{"compound": "Ge3Sn4", "space_group": "P-3m1, no. 164", "method": "OFR2", "remark": "doubtful: it includes the strain energy of another functional's geometry", "heat of formation [eV atom⁻¹]": 0.19}
{"compound": "Mo3S2Te4", "space_group": "P3m1, no. 156", "method": "r2SCAN+rVV10", "heat of formation [eV atom⁻¹]": -0.32}